First-principles data

At the r2SCAN+rVV10 level, a surface Ru atom (bonded to 6 Al and 4 Ru, and to O of the adsorbate; level with the adsorbate-free surface's top heavy atom) beside intact adsorbed Si(OEt)4 on bare RuAl(110) (coverage 1.00 per nm²) (remark: at best metastable, as a reacted form is lower) shows a minimum bond distance r_min(Ru–Al) of 2.55 Å, a max. Ru-Al bond distance of 2.63 Å, a smallest bonded Ru–Ru distance of 2.92 Å, a longest Ru–Ru bond length of 3.10 Å and a Ru(surface)-O(adsorbate) bond distance of 2.23 Å.